monoclinic LuSbI6 (space group C2, no. 5)
functional: HSE06+D3
remark: without LO-TO splitting
highest zone-center phonon frequency: 163 cm⁻¹

orthorhombic Cs2Li4AsSb (space group Pmm2, no. 25)
functional: r2SCAN
volume: 29.5 Å³ per atom

monoclinic ordered Hf1.5Zr0.5Sb (space group C2/m, no. 12)
functional: MACE-MPA-0 (machine-learned potential)
volume: 22.2 Å³ per atom

tetragonal NiMgGe (space group P4/nmm, no. 129)
functional: PBEsol
density of states within about 0.2 eV of the Fermi level: 0.577 states/eV per atom
Drude plasma energy (mean over directions): 5.800 eV
Drude plasma energy (in the basal plane): 5.943 eV
Drude plasma energy (along c): 5.504 eV
resistivity times mean free path, ρλ (mean over directions): 8.977 10⁻¹⁶ Ω m²
resistivity times mean free path, ρλ (in the basal plane): 8.194 10⁻¹⁶ Ω m²